Calculated properties

α-germanium, Bi at a substitutional site paired with a Ge vacancy, at the measured lattice, charge -2, spin 1/2, about Cs symmetry, nucleus: Ge with 3 Ge at 2.44 to 2.45 Å and 1 Bi at 2.73 Å, 4.62 Å from the atom with the most spin, mean of 2 alike by HSE06 (remark: probably depends on the cell's size; sensitive to the k-mesh; the isotropic part lacks core polarization) -> smallest-magnitude principal value of the ⁷³Ge hyperfine tensor -1.29 MHz, intermediate-magnitude principal value of the ⁷³Ge hyperfine tensor -1.36 MHz, ⁷³Ge principal hyperfine coupling constant (largest in magnitude) -5.40 MHz